- monoclinic WMoRuCo<sub>5</sub> (space group C2, No. 5), [010] axis strained uniaxially by -1.6%: r2SCAN meta-GGA unit-cell parameter a 9.713 Å, cell parameter along the b axis 8.761 Å, lattice parameter c 6.601 Å, crystal density 12.06 g cm⁻³, average nearest-neighbor distance 2.475 Å, shortest center-to-vertex distance in the Ru coordination polyhedron 2.464 Å
- orthorhombic HgS (space group Pnma, No. 62): HSE06+D3 crystal density 7.396 g cm⁻³, average nearest-neighbor distance 2.356 Å, unit-cell parameter a 7.238 Å, cell parameter along the b axis 6.571 Å, lattice parameter c 4.393 Å, mean distance between the sulfur site and the 2 closest atoms 2.359 Å; vs experimental value: HgS (phase not stated): density = 7.73 g/cm³
- monoclinic C<sub>10</sub>Cl<sub>8</sub> (space group P2<sub>1</sub>/c, No. 14): HSE06+D3(BJ) (remark: doubtful: it includes the strain energy of another functional's geometry) ΔH<sub>f</sub> 0.0 eV/atom
- monoclinic SbTeSe<sub>3</sub> (space group P2<sub>1</sub>/m, No. 11), external pressure of 4.5 GPa: DFT (PBEsol) reflectance R at λ = 589 nm 62.44 %, RI at 589 nm 4.407, extinction coefficient κ (λ = 589 nm) 4.207, RI at 193 nm 1.132, extinction coefficient κ (λ = 193 nm) 1.826
- NaLaIn₂I₆ (space group R3): PET-OMat-S (machine-learned potential) Hill-averaged shear modulus G<sub>H</sub> 3.10 GPa, Young's modulus (Voigt–Reuss–Hill average) 8.49 GPa, C<sub>11</sub> 15.46 GPa, C<sub>12</sub> 11.17 GPa, C<sub>13</sub> 8.28 GPa, C<sub>33</sub> 13.20 GPa
- C2H7ClN4O4Te (space group P-1): HISS computed min. direct gap 3.697 eV
- cubic RhAg<sub>7</sub> (space group Fm-3m, No. 225): r2SCAN meta-GGA bulk modulus B 118 GPa
- Sn3SiO8 (space group C222): rigid-ion Morse (force field) lowest zone-center optical phonon frequency (negative if imaginary) 119.5 1/cm